When the reaction BHOC(CH3)(CHC(CH3)(O))* → acac* + BH* on Pt(111) (acac: acetylacetonate) is calculated with rev-vdW-DF2, the transition-state B–O bond length for the bond being broken is 2.20 Å, the transition-state imaginary-mode wavenumber with immobile slab atoms, sign dropped is 212 cm⁻¹, the total net Bader charge of the adsorbed species in the TS geometry is 0.23 e and the change in forward activation energy on including zero-point energy is -0.05 eV.